Ge-doped Zn2SnO4 (P4122), 12.5% Ge_Sn, 1.5×10²¹ cm⁻³, neutral dopants in a periodic supercell, undoped r2SCAN lattice parameters, without SOC
functional: HSE06 on r²SCAN geometries
remark: this method missed its lab check
calculated change in the band gap on doping (between the host-like band edges): -0.026 eV

ZnTe (F-43m) with As on 3.12% of the Te sites (5.6×10²⁰ cm⁻³), periodic array of neutral dopants, at the undoped r2SCAN+rVV10 lattice, no spin-orbit coupling
functional: TASK on r²SCAN geometries
remark: the same calculation in HSE06 missed its lab check
calculated change in the band gap on doping (between the host-like band edges): -0.070 eV

GaAlAs2 (P-4m2) with a substitutional Se concentration of 6.8×10²⁰/cm³ (3.12% of As lattice sites), long-range-ordered alloy, regularly spaced neutral dopants, constrained to the pristine r2SCAN cell, no SO coupling
functional: LAK on r²SCAN geometries
remark: the same calculation in HSE06 missed its lab check
calculated change in the band gap on doping (between the host-like band edges): -0.005 eV

Si3Ge (P-4m2) with a substitutional Ga concentration of 1.9×10²⁰/cm³ (1.56% of Ge lattice sites), long-range-ordered alloy, regularly spaced neutral dopants, constrained to the pristine r2SCAN cell, no SO coupling
functional: LAK on r²SCAN geometries
remark: the same calculation in HSE06 missed its lab check
calculated change in the band gap on doping (between the host-like band edges): -0.032 eV

ZnTe (space group F-43m) doped with 2.8×10²⁰ cm⁻³ Al occupying 1.56% of the Zn sublattice, ordered doping with neutral centers, lattice parameters constrained to undoped r2SCAN+rVV10 values, excluding spin-orbit coupling
functional: TASK on r²SCAN geometries
remark: the same calculation in HSE06 missed its lab check
calculated change in the band gap on doping (between the host-like band edges): -0.016 eV

AlP (space group F-43m) doped with 7.6×10²⁰ cm⁻³ Sn occupying 3.12% of the Al sublattice, neutral dopants in a periodic supercell, undoped r2SCAN lattice parameters, without SOC
functional: HSE06 on r²SCAN geometries
remark: this method missed its lab check
calculated change in the band gap on doping (between the host-like band edges): -0.038 eV

rutile GeO2 (P42/mnm) with Nb on 4.17% of the Ge sites (1.5×10²¹ cm⁻³), periodic array of neutral dopants, at the undoped r2SCAN lattice, no spin-orbit coupling
functional: r2SCAN meta-GGA
remark: not checked against measurements; other states lie between the host-like edges
calculated change in the band gap on doping (between the host-like band edges): 0.231 eV

In2O3 (Ia-3) with S on 2.08% of the O sites (9.5×10²⁰ cm⁻³), periodic array of neutral dopants, at the undoped r2SCAN lattice, no spin-orbit coupling
functional: LAK on r²SCAN geometries
remark: the same calculation in HSE06 missed its lab check; other states lie between the host-like edges
calculated change in the band gap on doping (between the host-like band edges): 0.111 eV

AlP (F-43m) with Sn on 6.25% of the Al sites (1.5×10²¹ cm⁻³), periodic array of neutral dopants, at the undoped r2SCAN lattice, no spin-orbit coupling
functional: r2SCAN meta-GGA
remark: the same calculation in HSE06 missed its lab check
calculated change in the band gap on doping (between the host-like band edges): -0.023 eV

Ti-doped Zn2SnO4 (P4122), 25% Ti_Sn, 3.1×10²¹ cm⁻³, neutral dopants in a periodic supercell, undoped r2SCAN lattice parameters, without SOC
functional: TASK on r²SCAN geometries
remark: the same calculation in HSE06 missed its lab check
calculated change in the band gap on doping (between the host-like band edges): 0.340 eV

GaAs (space group F-43m) doped with 3.4×10²⁰ cm⁻³ Hg occupying 1.56% of the Ga sublattice, neutral dopants in a periodic supercell, undoped r2SCAN lattice parameters, without SOC
functional: r2SCAN meta-GGA
remark: the same calculation in HSE06 missed its lab check
calculated change in the band gap on doping (between the host-like band edges): -0.082 eV

3C-SiC (F-43m) with O on 6.25% of the Si sites (3.0×10²¹ cm⁻³), periodic array of neutral dopants, at the undoped r2SCAN lattice, site symmetry mm2, no spin-orbit coupling
functional: HSE06 on r²SCAN geometries
remark: not checked against measurements; other states lie between the host-like edges
calculated change in the band gap on doping (between the host-like band edges): 0.436 eV
calculated gap between the doped cell's filled and empty bands (at the sampled k-points): 1.444 eV

heavily thallium-doped ZnO (P63mc, 6.25% of the zinc replaced, 2.6×10²¹ dopant atoms/cm³), neutral dopants in a periodic supercell, undoped r2SCAN lattice parameters, without SOC
functional: LAK on r²SCAN geometries
remark: the same calculation in HSE06 missed its lab check
calculated change in the band gap on doping (between the host-like band edges): -0.754 eV

heavily carbon-doped AlN (P63mc, 6.25% of the aluminum replaced, 3.0×10²¹ dopant atoms/cm³), dopants neutral and periodically arranged, cell fixed at undoped r2SCAN, Wyckoff site symmetry m, no SOC
functional: TASK on r²SCAN geometries
remark: not checked against measurements; other states lie between the host-like edges
calculated change in the band gap on doping (between the host-like band edges): -0.324 eV

cubic ZnS (F-43m) with Cl at 6.25% of the S positions and a dopant density of 1.6 × 10²¹ /cm³, neutral dopants in a periodic supercell, undoped r2SCAN lattice parameters, without SOC
functional: TASK on r²SCAN geometries
remark: the same calculation in HSE06 missed its lab check
calculated change in the band gap on doping (between the host-like band edges): -0.085 eV

Be-substituted AlSb (F-43m, Al-site dopant fraction 6.25%, dopant concentration 1.1×10²¹ cm⁻³), ordered doping with neutral centers, lattice parameters constrained to undoped r2SCAN+rVV10 values, excluding spin-orbit coupling
functional: LAK on r²SCAN geometries
remark: the same calculation in HSE06 missed its lab check
calculated change in the band gap on doping (between the host-like band edges): -0.034 eV